Computed values

r2SCAN meta-GGA run on InP, Pt_{In} center, charge state -1 (remark: rough, as its electronic state depends on the k-points) finished: distance of the platinum atom from its nominal lattice position = 0.02 angstrom